Simulation summary

* SI2O6 [C2/c]: r2SCAN+rVV10 G-modulus 18.2 GPa, elastic modulus 47.2 GPa, transverse contraction ratio 0.30, density 4.44 g cm⁻³, incompressibility K 26.5 GPa, A^U 4.9